Simulation summary

tetragonal tin sulfide (SnS) (I4̄, No. 82); r2SCAN+rVV10; net spin moment 0.00 Bohr magnetons per atom